compound & case & functional & remark & s-electron gain inside the atomic sphere vs. the same atom with no defect \\
\hline
low-density a-InGaZnO$_{4}$ model with ρ = 5.24 g·cm⁻³ & In atom (with a share of the trapped electrons; neighbours O at 2.15, 2.16, 2.21, 2.34 and 2.50 Å; nearest metal In at 3.04 Å; 3.4 Å from the defect) at an O vacancy holding one H (charge -1; as H on metal; the missing O was bonded to 1 In, 1 Ga and 1 Zn; nearest metals Ga at 1.8 Å, Zn at 2.1 Å, In at 2.3 Å, Zn at 2.9 Å and Zn at 3.2 Å) & DFT (r2SCAN) & a learned potential made the glass; it may ionize in a larger cell; metals trap two of the electrons, and in HSE06 such forms are almost never as stable as charge +1 & 0.07 \\